Calculated properties

Formula, Symmetry, System, Theory, Remark, Formation energy [eV/atom], experimental value
ZrHf₂S₆, "P3̄m1, #164", -, PBE+rVV10L, doubtful: it includes the strain energy of another functional's geometry, -1.64, -
Zr₆BSnSi, "P6̄, #174", -, revPBE, -, -0.53, -
Sb₂I₂F₁₁, "C2, #5", -, rev-vdW-DF2, -, -1.96, -
Zn₄S₃O, "Cm, #8", -, MACE-MPA-0 (machine-learned potential), -, -0.92, -
WReO₆, "P4/mmm, #123", relaxed from a Pmm2 structure, DFT (PBE), doubtful: it includes the strain energy of another functional's geometry, -1.89, -
LaIrSi₃, "I4mm, #107", -, LAK, doubtful: it includes the strain energy of another functional's geometry, -0.82, -
LaBiAl₂O₆, "I4̄2m, #121", -, BLYP, doubtful: it includes the strain energy of another functional's geometry, -2.77, -
FeVO₄-II, -, -, PBE+U, -, -2.07, "FeVO4 (P-1): formation enthalpy = -277.72 kcal/mol, or -2.0072 eV/atom (298 K)"
Ge₂BiSbTe₅, "R3m, #160", -, r²SCAN+rVV10, doubtful: it includes the strain energy of another functional's geometry, -0.11, -
SbNbP₂Br₂, "P6̄m2, #187", -, PBE+D3(BJ), -, 0.02, -
Pb₃ZrHf₂O₉, "Amm2, #38", -, DFT (PBE), -, -2.58, -
LiSn2Si4, Amm2, -, r²SCAN+rVV10, doubtful: it includes the strain energy of another functional's geometry, 0.28, -
K₂CaH₂I₂, "P4/mmm, #123", -, MS2, doubtful: it includes the strain energy of another functional's geometry, -1.09, -
Ag₂BiPO₆, "R3, #146", -, DFT-LDA, -, -1.21, -
MoP, "P6₃/mmc, #194", initially NiAs-type, revTPSS, doubtful: it includes the strain energy of another functional's geometry, -0.64, -
FePd₃B₄, "Cm, #8", -, MACE-MPA-0 (machine-learned potential), -, -0.03, -
MgTe, Fm-3m, started as rocksalt, r²SCAN+D3(BJ)-ATM, -, -1.00, "MgTe (wurtzite, P63mc): formation enthalpy = -209.2 kJ/mol (298 K)"
Al₂Ga₂SiO₈, "C2/m, #12", -, SevenNet-0 (machine-learned potential), -, -2.50, -
Ag2AuCl3, P-3m1, -, r²SCAN+D3(BJ)-ATM, doubtful: it includes the strain energy of another functional's geometry, -0.41, -
CoAuBi₄, "C2/m, #12", -, rev-vdW-DF2, -, 0.15, -
ordered K₀.₅Li₀.₅BiO₃, "R3m, #160", -, DFT (PBE), -, -0.89, -
Sb₂FeNiS₂, "Pm, #6", -, DFT (PBE), doubtful, -0.08, -
IrCo₃Si₄, "R3, #146", -, revPBE, -, -0.55, -
ZnSnS3, R-3, -, PBE+D3(BJ), -, -0.59, -